compound	symmetry	system	method	D(E) averaged from about 0.2 eV below to about 0.2 eV above EF [states/eV per atom]	mean magnitude of the group velocity on the Fermi surface [10⁵ m/s]	energy difference ΔE with respect to the unstrained lattice [meV/atom]	tangential stress [GPa]
delta-WN	P-6m2	+2.25% shear strain between [0001] and [1-100]	SCAN	0.482	7.437	2.197	3.090